DFT results

[r²SCAN] Mg₃PdPt₂In₃ (space group P6̄2m, hexagonal): Vzz at the Pt nucleus = 7.76 ×10²¹ V/m², ηQ(Pt) = 0.00
[r²SCAN] RhIrPt (space group P3m1, trigonal): Vzz at the Rh nucleus = 0.37 ×10²¹ V/m², Vzz at the Ir nucleus = 4.51 ×10²¹ V/m², ηQ(Ir) = 0.00, size of the Ir NMR quadrupolar coupling CQ = 89.0 MHz, highest zero-field quadrupole resonance frequency of the Ir nuclei = 44.5 MHz
[r²SCAN] YSc₃Pt₄ (space group P4/mmm, tetragonal): Vzz at the Pt nucleus = 4.52 ×10²¹ V/m², ηQ(Pt) = 0.42
[r²SCAN] CaHgTi₂O₆ (space group C2/c, monoclinic): Vzz at the Hg nucleus = -49.0 ×10²¹ V/m², ηQ(Hg) = 0.09
[r2SCAN+rVV10] IrTe₇Br₇ (space group P1̄, triclinic): Vzz at the Ir nucleus = -3.69 ×10²¹ V/m², ηQ(Ir) = 0.15, size of the Ir NMR quadrupolar coupling CQ = 72.9 MHz, highest zero-field quadrupole resonance frequency of the Ir nuclei = 36.6 MHz
[r2SCAN+rVV10] RbHgAsCl6 (space group P312): Vzz at the Hg nucleus = 2.84 ×10²¹ V/m², ηQ(Hg) = 0.00
[r²SCAN] Ba2AgAu (space group P21/m): Vzz at the Au nucleus = 10.3 ×10²¹ V/m², ηQ(Au) = 0.21, size of the Au NMR quadrupolar coupling CQ = 136 MHz, highest zero-field quadrupole resonance frequency of the Au nuclei = 68.7 MHz
[r²SCAN] Sc2IrGe2 (space group P4/mbm): Vzz at the Ir nucleus = -1.10 ×10²¹ V/m², ηQ(Ir) = 0.00
[r²SCAN] Au₂NbGa (space group P4/mmm, tetragonal): Vzz at the Au nucleus = -3.04 ×10²¹ V/m², ηQ(Au) = 0.00, size of the Au NMR quadrupolar coupling CQ = 40.2 MHz, highest zero-field quadrupole resonance frequency of the Au nuclei = 20.1 MHz
[r²SCAN] V₁₁Pt (space group Immm, orthorhombic): Vzz at the Pt nucleus = 2.59 ×10²¹ V/m², ηQ(Pt) = 0.66
[r2SCAN+rVV10] BaSr₃Ir (space group Pmn2₁, orthorhombic): Vzz at the Ba nucleus = 1.20 ×10²¹ V/m², ηQ(Ba) = 0.17, size of the Ba NMR quadrupolar coupling CQ = 6.87 MHz, highest zero-field quadrupole resonance frequency of the Ba nuclei = 3.45 MHz, Vzz at the Ir nucleus = 11.6 ×10²¹ V/m², ηQ(Ir) = 0.27
[r²SCAN] Ni₄IrPd (space group P4/mmm, tetragonal): Vzz at the Ir nucleus = 2.25 ×10²¹ V/m², ηQ(Ir) = 0.00, size of the Ir NMR quadrupolar coupling CQ = 44.3 MHz, highest zero-field quadrupole resonance frequency of the Ir nuclei = 22.2 MHz